| Formula | Symmetry | Method | Result |
|---|---|---|---|
| tetragonal Hf4CuP | P4/mcc | r²SCAN+rVV10 | ΔE_f -0.6 eV/atom |
| cubic CaHgIn6 | Fm-3m | r2SCAN meta-GGA | volumetric mass density 7.46 g/cm³; cohesive energy of the solid 2.30 eV/atom; DOS at the Fermi level 0.42 per eV per atom |
| Ir5Zn2GaB2 | P4/mbm | a learned potential, quasi-harmonic to first order, on a structure that the potential relaxed and DFT didn't | MLIP-predicted CLTE at T = 300 K, averaged over the three axes 9.3 10⁻⁶/K; mean α_L (ML potential, 300–1000 K) 9.9 10⁻⁶/K; Grüneisen γ (300 K, ML potential) 2.38; constant-volume temperature derivative of pressure at 300 K from a machine-learned force field 6.94 MPa/K; axial thermal expansivity along a at T = 300 K using a machine-learned force field 10.4 10⁻⁶/K; linear thermal expansivity parallel to b at T = 300 K (machine-learned force field) 10.4 10⁻⁶/K |
| orthorhombic Cs2SnBi2 | Ibam | r2SCAN meta-GGA | atomic volume 51 Å^3/atom |